Relaxed structures from a DFT study of Ti on Zr's site next to a vacancy of O in ZrO2 (P21/c); on the O site with 3 Zr at a mean 2.09 Å

They can include metastable forms, forms that only their symmetry keeps from distorting, and reference structures, such as a clean host or a free molecule. Many lattices were held, and may come from another functional. Learned potentials proposed many of the starting structures, and made any amorphous part.

A supercell with the defect (95 O, 1 Ti and 47 Zr atoms, charge -1, net moment 1 μB), relaxed in HSE06:
143
Lattice="-4.2917 -10.4497 -5.2508 4.2917 -10.4497 5.2508 -11.1685 5.2249 5.2802" pbc="T T T"
Zr -3.413 -10.228 -3.753
O -4.959 -9.111 -2.737
O -4.482 -11.78 -2.489
O -4.489 -6.577 -2.498
O -2.613 -14.773 -1.832
O -7.77 -9.558 -1.821
O -2.618 -9.54 -1.845
O -2.605 -4.3 -1.84
Zr -6.056 -10.674 -1.515
Zr -6.055 -5.45 -1.528
Zr -3.816 -13.284 -1.1
Zr -8.967 -8.065 -1.088
Zr -3.811 -8.063 -1.096
O -2.093 -17.404 -0.801
O -7.258 -12.163 -0.779
O -2.106 -12.159 -0.785
O -12.425 -6.932 -0.767
O -7.259 -6.936 -0.778
O -2.109 -6.933 -0.781
O -0.216 -19.631 -0.103
O -5.379 -14.403 -0.118
O -0.224 -14.398 -0.132
O -10.536 -9.18 -0.107
O -5.379 -9.182 -0.112
O -0.226 -9.177 -0.126
O -10.528 -3.958 -0.107
O -5.371 -3.96 -0.115
O -0.227 -3.97 -0.126
O -4.93 -11.72 0.139
O -10.084 -6.498 0.146
O -4.926 -6.495 0.133
O -3.047 -13.961 0.791
O -8.198 -8.739 0.8
O -3.045 -8.742 0.798
O -13.343 -3.528 0.809
O -8.195 -3.523 0.803
O -3.044 -3.479 0.766
Zr -1.325 -18.085 1.092
Zr -6.501 -12.845 1.115
Zr -1.337 -12.84 1.105
Zr -11.664 -7.61 1.122
Zr -6.491 -7.612 1.113
Zr -1.328 -7.624 1.106
Zr -11.656 -2.392 1.119
Zr -6.494 -2.39 1.118
Zr -1.341 -2.376 1.091
Zr -4.238 -15.457 1.531
Zr 0.91 -15.449 1.519
Zr -9.404 -10.222 1.547
Zr -4.248 -10.229 1.541
Zr -9.404 -5.004 1.547
Zr -4.235 -4.992 1.526
Zr 0.909 -4.998 1.522
Zr -4.237 0.218 1.527
Zr 0.937 -10.245 1.572
O -2.526 -16.57 1.835
O -2.542 -11.355 1.848
O -2.531 -6.118 1.833
O -2.534 -0.897 1.836
O -7.693 -11.347 1.856
O -12.853 -6.12 1.857
O -7.702 -6.141 1.867
O -7.695 -0.901 1.855
O -5.802 -14.331 2.513
O -0.662 -14.347 2.487
O -10.965 -9.098 2.523
O -5.81 -9.101 2.517
O -0.656 -9.12 2.501
O -10.962 -3.883 2.524
O -5.806 -3.882 2.511
O -0.65 -3.895 2.509
O -5.809 1.342 2.513
O -5.349 -17.02 2.765
O -10.509 -11.771 2.78
O -5.363 -11.791 2.771
O -0.213 -11.803 2.768
O -10.519 -6.559 2.781
O -5.357 -6.562 2.761
O -0.203 -6.586 2.752
O -10.514 -1.347 2.779
O -5.364 -1.343 2.766
O -8.614 -14.768 3.436
O -3.472 -14.774 3.424
O -3.48 -9.551 3.429
O -8.624 -9.527 3.43
O -8.627 -4.318 3.431
O -3.467 -4.316 3.408
O -8.644 0.909 3.437
O 1.645 -9.628 3.476
Zr -6.927 -15.902 3.741
Zr -1.77 -10.674 3.739
Zr -1.759 -5.453 3.729
Zr -6.922 -5.448 3.75
Zr -6.939 -0.218 3.746
Zr -12.074 -10.672 3.754
Zr -6.934 -10.677 3.754
Zr -12.085 -5.44 3.755
Zr -12.074 -0.225 3.758
Zr 0.504 -8.096 4.15
Zr -9.86 -13.314 4.172
Zr -4.677 -13.289 4.166
Zr 0.481 -13.284 4.159
Zr -4.682 -8.059 4.171
Zr -9.829 -8.05 4.184
Zr -9.83 -2.84 4.183
Zr -4.675 -2.838 4.169
Zr -9.877 2.424 4.16
O -8.132 -12.156 4.488
O -2.972 -12.162 4.48
O -8.144 -6.897 4.531
O -2.969 -6.938 4.468
O -8.124 -1.715 4.486
O -1.089 -9.187 5.133
O -6.242 -3.958 5.139
O -6.24 -9.184 5.15
O -10.942 -11.712 5.403
O -5.791 -11.724 5.399
O -0.638 -11.725 5.388
O -10.943 -6.495 5.42
O -5.796 -6.496 5.389
O -0.637 -6.491 5.383
O -10.938 -1.276 5.407
O -5.788 -1.269 5.397
O -11.008 3.959 5.374
O -3.906 -3.516 6.049
O -9.057 -8.75 6.06
O -3.906 -8.738 6.055
O 1.227 -8.712 6.07
O -9.051 -3.532 6.082
O -9.079 1.727 6.07
Zr -7.359 -7.595 6.419
Zr -2.196 -7.61 6.362
Zr -7.344 -2.394 6.389
Zr -5.111 -10.222 6.8
Zr -5.133 -5.008 6.82
O -8.559 -11.358 7.123
O -3.386 -6.121 7.101
O -8.55 -0.896 7.112
O -8.584 -6.19 7.228
O -6.684 -9.118 7.778
O -6.638 -3.843 7.762
O -6.171 -6.572 7.997
Ti -7.826 -5.51 9.021
